Task: estimate the anisotropic Eliashberg theory in r2SCAN result for NbZrSi [I4/mmm, No. 139] (spin-orbit: if heavy).
Answer: r2SCAN superconducting critical temperature from the anisotropic Eliashberg equations with any spin–orbit coupling (SOC) correction applied 0.2 K

Task: estimate the anisotropic Eliashberg theory in r2SCAN result for β-SrSi2 [I41/amd].
Answer: r2SCAN superconducting critical temperature from the anisotropic Eliashberg equations with any spin–orbit coupling (SOC) correction applied 0.3 K

Task: estimate the anisotropic Eliashberg theory in r2SCAN result for InCu5 [P-62m, No. 189].
Answer: r2SCAN superconducting critical temperature from the anisotropic Eliashberg equations with any spin–orbit coupling (SOC) correction applied 0.0 K

Task: estimate the anisotropic Eliashberg theory in r2SCAN result for CaRuB [P4/nmm].
Answer: r2SCAN superconducting critical temperature from the anisotropic Eliashberg equations with any spin–orbit coupling (SOC) correction applied 0.5 K

Task: estimate the anisotropic Eliashberg theory in r2SCAN result for Dy3CS2 [C2/m] (spin-orbit: if heavy).
Answer: r2SCAN superconducting critical temperature from the anisotropic Eliashberg equations with any spin–orbit coupling (SOC) correction applied 0.1 K

Task: estimate the anisotropic Eliashberg theory in r2SCAN result for calcium subnitride [R-3m, No. 166].
Answer: r2SCAN superconducting critical temperature from the anisotropic Eliashberg equations with any spin–orbit coupling (SOC) correction applied 0.0 K

Task: estimate the anisotropic Eliashberg theory in r2SCAN result for PdBa3Na2 [Cmmm, No. 65].
Answer: r2SCAN superconducting critical temperature from the anisotropic Eliashberg equations with any spin–orbit coupling (SOC) correction applied 0.0 K

Q: What does anisotropic Eliashberg theory in r2SCAN give for Pd3BaGe [Imma, No. 74]?
A: The r2SCAN superconducting critical temperature from the anisotropic Eliashberg equations with any spin–orbit coupling (SOC) correction applied is 0.4 K.

Q: What does anisotropic Eliashberg theory in r2SCAN give for Zr7Sc [Immm, No. 71]?
A: The r2SCAN superconducting critical temperature from the anisotropic Eliashberg equations with any spin–orbit coupling (SOC) correction applied is 0.0 K.

Q: What does anisotropic Eliashberg theory in r2SCAN give for InRuSc2 [P4/mmm, No. 123]?
A: The r2SCAN superconducting critical temperature from the anisotropic Eliashberg equations with any spin–orbit coupling (SOC) correction applied is 0.0 K.

Task: estimate the anisotropic Eliashberg theory in r2SCAN result for La7Pd3 [P63mc].
Answer: r2SCAN superconducting critical temperature from the anisotropic Eliashberg equations with any spin–orbit coupling (SOC) correction applied 2.9 K

Q: What does anisotropic Eliashberg theory in r2SCAN give for GaZnBa3 [Cmcm, No. 63]?
A: The r2SCAN superconducting critical temperature from the anisotropic Eliashberg equations with any spin–orbit coupling (SOC) correction applied is 0.0 K.

Task: estimate the anisotropic Eliashberg theory in r2SCAN result for NbZr2C2 [C2/m, No. 12].
Answer: r2SCAN superconducting critical temperature from the anisotropic Eliashberg equations with any spin–orbit coupling (SOC) correction applied 0.8 K

Task: estimate the anisotropic Eliashberg theory in r2SCAN result for B19 RhMo [Pmma, No. 51].
Answer: r2SCAN superconducting critical temperature from the anisotropic Eliashberg equations with any spin–orbit coupling (SOC) correction applied 4.9 K

Q: What does anisotropic Eliashberg theory in r2SCAN give for B2 GaRu?
A: The r2SCAN superconducting critical temperature from the anisotropic Eliashberg equations with any spin–orbit coupling (SOC) correction applied is 1.0 K.

Q: What does anisotropic Eliashberg theory in r2SCAN give for niobium subcarbide [Pbcn, No. 60] (spin-orbit: if heavy)?
A: The r2SCAN superconducting critical temperature from the anisotropic Eliashberg equations with any spin–orbit coupling (SOC) correction applied is 0.1 K.

Q: What does anisotropic Eliashberg theory in r2SCAN give for Nb2BN [Cmcm, No. 63]?
A: The r2SCAN superconducting critical temperature from the anisotropic Eliashberg equations with any spin–orbit coupling (SOC) correction applied is 10.9 K.

Task: estimate the anisotropic Eliashberg theory in r2SCAN result for Ti2Nb2C3 [C2/m].
Answer: r2SCAN superconducting critical temperature from the anisotropic Eliashberg equations with any spin–orbit coupling (SOC) correction applied 0.1 K

Q: What does anisotropic Eliashberg theory in r2SCAN give for Ga4Cu4Zr3 [Immm, No. 71]?
A: The r2SCAN superconducting critical temperature from the anisotropic Eliashberg equations with any spin–orbit coupling (SOC) correction applied is 0.0 K.

Task: estimate the anisotropic Eliashberg theory in r2SCAN result for Cd3Ni2Sc2 [Cmmm, No. 65].
Answer: r2SCAN superconducting critical temperature from the anisotropic Eliashberg equations with any spin–orbit coupling (SOC) correction applied 0.2 K

Task: estimate the anisotropic Eliashberg theory in r2SCAN result for ZnZr2C [Cmcm, No. 63].
Answer: r2SCAN superconducting critical temperature from the anisotropic Eliashberg equations with any spin–orbit coupling (SOC) correction applied 0.0 K

Q: What does anisotropic Eliashberg theory in r2SCAN give for ZrGe [Pnma]?
A: The r2SCAN superconducting critical temperature from the anisotropic Eliashberg equations with any spin–orbit coupling (SOC) correction applied is 0.0 K.

Q: What does anisotropic Eliashberg theory in r2SCAN give for Sc2GeS [R-3m]?
A: The r2SCAN superconducting critical temperature from the anisotropic Eliashberg equations with any spin–orbit coupling (SOC) correction applied is 0.0 K.

Q: What does anisotropic Eliashberg theory in r2SCAN give for ScAg5 [P-62m]?
A: The r2SCAN superconducting critical temperature from the anisotropic Eliashberg equations with any spin–orbit coupling (SOC) correction applied is 0.1 K.